formula	space group	case	theory	remark	Seebeck coefficient at 300 K (doping 1e+18 per cm³) [μV/K]	Seebeck coefficient at 300 K (doping 1e+19 per cm³) [μV/K]	Seebeck coefficient at 300 K (doping 1e+20 per cm³) [μV/K]	Seebeck coefficient at 300 K (doping 1e+21 per cm³) [μV/K]
cubic Ca3Pb	Pm-3m	CB electrons	r²SCAN + SOC	The undoped crystal's own electrons and holes change the coefficient by 10 μV/K or more up to 10²⁰ per cm³ at 300 K, up to 10²⁰ at 600 K and up to 10²⁰ at 900 K, and the second set's often at heavier doping and lower temperature too. Those values hang on the overlap, and on giving electrons and holes the same relaxation time. r2SCAN can close a real gap. HSE06 gives these bands no gap	-15	-15	-19	-20